DFT results

- aminated monoclinic HfO2(001), with 3.8 bridging NH2 and 3.8 bridging OH per nm², F atom (bonded to 2 Hf of the surface) of reacted F2 (split into F (on N) and F (on Hf)), coverage 0.95 per nm²: r2SCAN ΔSCF on r2SCAN+rVV10 geometries (remark: not checked against measurements; the surface is metastable, as it has a lower form; other products may be lower) core-level F 1s binding-energy shift (relative to F bonded to F in gaseous F2) -7.39 eV, initial-state part of the F 1s shift (relative to F bonded to F in gaseous F2) -4.45 eV, final-state (screening) part of the F 1s shift (relative to F bonded to F in gaseous F2) -2.94 eV
- corundum (aluminum oxide), substitutional Zn impurity at the Al site next to the Cu interstitial, charge +1, spin 1/2, about C1 symmetry, nucleus: O with 4 Al at 1.93 to 2.08 Å and 1 Cu at 1.96 Å, 1.96 Å from the atom with the most spin: HSE06 principal ¹⁷O hyperfine value (smallest in size) -18.6 MHz, principal ¹⁷O hyperfine value (middle in size) -18.7 MHz, principal ¹⁷O hyperfine value (largest in size) -61.7 MHz, core-polarization part of the isotropic ¹⁷O hyperfine coupling 11.0 MHz